GGA-PBE predicts that a neutral Ta-on-Ti antisite (site 2 of 2) in TaTi3N4 (P-3m1) (32-atom cell) has a density of states within about 0.4 eV of the Fermi level of 0.639 states/eV per atom.
DFT-LDA predicts that the neutral Hf vacancy (V(Hf)) in HfTiNbN₃ (No. 44) (30-atom cell) has a density of states within about 0.4 eV of the Fermi level of 0.354 states/eV per atom.
SCAN gives rock-salt hafnium mononitride a density of states within about 0.4 eV of the Fermi level of 0.296 states/eV per atom.
RPBE predicts that titanium monosilicide (No. 65) has a density of states within about 0.4 eV of the Fermi level of 0.636 states/eV per atom.